Calculated properties

We ran HSE06 hybrid DFT on a (100)-oriented ordered Cd₀.₂Hg₀.₈S₀.₂Se₀.₈ surface in I4̄m2, tetragonal (6.4 Å film) and found that its ionization energy is 5.9 eV.
We ran DFT (PBEsol) on silver tetracyanoborate in P4̄3m, cubic and found that its lattice constant a is 5.689 Å. In the lab, it shows a = 5.732 Å (cubic).